Simulation summary

| crystal | space group | system | theory | remark | result |
|---|---|---|---|---|---|
| SnCdBeO<sub>4</sub> | P-42<sub>1</sub>m | - | DFT-HSE06 | - | density 5.686 g/cm³; mean distance to the nearest neighbour 1.755 Å; lattice constant a 5.024 Å; lattice constant c 7.037 Å |
| MoBaS<sub>4</sub> | I4<sub>1</sub>/a | - | optPBE-vdW | - | electron effective mass 1.22 electron masses |
| MgZn<sub>2</sub>Au<sub>8</sub> | C2/m | lattice parameters set to Au<sub>8</sub>Zn<sub>2</sub>Ga values | HISS | - | calculated band gap 0.00 eV |
| Al<sub>2</sub>In<sub>4</sub>PAs<sub>5</sub> | P3m1 | - | GAM | without LO-TO splitting | highest zone-center phonon 405 cm⁻¹ |